tetragonal BaMg2RhIn in P4/mmm
functional: r²SCAN
remark: metallic, and in good metals electrons carry most of the heat
Pugh's ratio B/G: 1.92
longitudinal elastic wave velocity (v_l): 4.18 km/s
transverse sound velocity: 2.32 km/s
mean sound velocity v_m: 2.58 km/s
Debye temperature: 256 K
theoretical minimum κ_L: 0.55 W/(m·K)

rhombohedral BaSrNiGe in R3m
functional: r2SCAN+rVV10
remark: metallic, and in good metals electrons carry most of the heat
Pugh's ratio B/G: 2.76
longitudinal elastic wave velocity (v_l): 2.68 km/s
transverse sound velocity: 1.33 km/s
mean sound velocity v_m: 1.49 km/s
Debye temperature: 138 K
theoretical minimum κ_L: 0.29 W/(m·K)

monoclinic C12H8CoCuN8O4 in C2/c
functional: r2SCAN+rVV10
Pugh's ratio B/G: 2.06
longitudinal elastic wave velocity (v_l): 4.39 km/s
transverse sound velocity: 2.39 km/s
mean sound velocity v_m: 2.66 km/s
Debye temperature: 342 K
theoretical minimum κ_L: 0.95 W/(m·K)

monoclinic Sc8Ag2Sn in C2/m
functional: r²SCAN
remark: metallic, and in good metals electrons carry most of the heat
Pugh's ratio B/G: 1.99
longitudinal elastic wave velocity (v_l): 4.95 km/s
transverse sound velocity: 2.71 km/s
mean sound velocity v_m: 3.03 km/s
Debye temperature: 319 K
theoretical minimum κ_L: 0.72 W/(m·K)

orthorhombic La2Mg4NiRh in Amm2
functional: r²SCAN
remark: metallic, and in good metals electrons carry most of the heat
Pugh's ratio B/G: 2.87
longitudinal elastic wave velocity (v_l): 4.04 km/s
transverse sound velocity: 1.97 km/s
mean sound velocity v_m: 2.21 km/s
Debye temperature: 233 K
theoretical minimum κ_L: 0.55 W/(m·K)

Y5NiIr4 in P4/mmm
functional: r²SCAN
remark: metallic, and in good metals electrons carry most of the heat
Pugh's ratio B/G: 2.88
longitudinal elastic wave velocity (v_l): 4.15 km/s
transverse sound velocity: 2.02 km/s
mean sound velocity v_m: 2.27 km/s
Debye temperature: 250 K
theoretical minimum κ_L: 0.62 W/(m·K)

tetragonal BaPdZnSn2 in P4/nmm
functional: r²SCAN
remark: metallic, and in good metals electrons carry most of the heat
Pugh's ratio B/G: 2.39
longitudinal elastic wave velocity (v_l): 3.65 km/s
transverse sound velocity: 1.89 km/s
mean sound velocity v_m: 2.12 km/s
Debye temperature: 216 K
theoretical minimum κ_L: 0.48 W/(m·K)

rhombohedral FeSiP3O11 in R-3c
functional: r2SCAN+U
Pugh's ratio B/G: 1.34
longitudinal elastic wave velocity (v_l): 5.96 km/s
transverse sound velocity: 3.64 km/s
mean sound velocity v_m: 4.02 km/s
Debye temperature: 519 K
theoretical minimum κ_L: 1.4 W/(m·K)

tetragonal TiPd6Au in P4/mmm
functional: r²SCAN
remark: metallic, and in good metals electrons carry most of the heat
Pugh's ratio B/G: 3.22
longitudinal elastic wave velocity (v_l): 4.65 km/s
transverse sound velocity: 2.18 km/s
mean sound velocity v_m: 2.45 km/s
Debye temperature: 295 K
theoretical minimum κ_L: 0.82 W/(m·K)

tetragonal Nb2RhAu in P4/mmm
functional: r²SCAN
remark: metallic, and in good metals electrons carry most of the heat
Pugh's ratio B/G: 2.25
longitudinal elastic wave velocity (v_l): 5.32 km/s
transverse sound velocity: 2.81 km/s
mean sound velocity v_m: 3.14 km/s
Debye temperature: 369 K
theoretical minimum κ_L: 0.95 W/(m·K)

tetragonal La2Cu3AuGe4 in P-4m2
functional: r²SCAN
remark: metallic, and in good metals electrons carry most of the heat
Pugh's ratio B/G: 2.16
longitudinal elastic wave velocity (v_l): 4.42 km/s
transverse sound velocity: 2.36 km/s
mean sound velocity v_m: 2.64 km/s
Debye temperature: 296 K
theoretical minimum κ_L: 0.72 W/(m·K)

tetragonal La2RuCu3Sn4 in P-4m2
functional: r²SCAN
remark: metallic, and in good metals electrons carry most of the heat
Pugh's ratio B/G: 2.68
longitudinal elastic wave velocity (v_l): 4.08 km/s
transverse sound velocity: 2.04 km/s
mean sound velocity v_m: 2.29 km/s
Debye temperature: 244 K
theoretical minimum κ_L: 0.58 W/(m·K)

tetragonal CoHf2N2 in I4/mmm
functional: r²SCAN
remark: metallic, and in good metals electrons carry most of the heat
Pugh's ratio B/G: 1.52
longitudinal elastic wave velocity (v_l): 6.18 km/s
transverse sound velocity: 3.66 km/s
mean sound velocity v_m: 4.05 km/s
Debye temperature: 532 K
theoretical minimum κ_L: 1.5 W/(m·K)

tetragonal SrCu2Al2 in I4/mmm
functional: r²SCAN
remark: metallic, and in good metals electrons carry most of the heat
Pugh's ratio B/G: 1.80
longitudinal elastic wave velocity (v_l): 4.94 km/s
transverse sound velocity: 2.79 km/s
mean sound velocity v_m: 3.11 km/s
Debye temperature: 346 K
theoretical minimum κ_L: 0.82 W/(m·K)

tetragonal Ta2NbRu in P4/mmm
functional: r²SCAN
remark: metallic, and in good metals electrons carry most of the heat
Pugh's ratio B/G: 2.37
longitudinal elastic wave velocity (v_l): 5.12 km/s
transverse sound velocity: 2.66 km/s
mean sound velocity v_m: 2.98 km/s
Debye temperature: 347 K
theoretical minimum κ_L: 0.89 W/(m·K)

tetragonal Ti2CoNiPt2Zn2 in P-4m2
functional: r²SCAN
remark: metallic, and in good metals electrons carry most of the heat
Pugh's ratio B/G: 3.58
longitudinal elastic wave velocity (v_l): 4.81 km/s
transverse sound velocity: 2.17 km/s
mean sound velocity v_m: 2.45 km/s
Debye temperature: 304 K
theoretical minimum κ_L: 0.89 W/(m·K)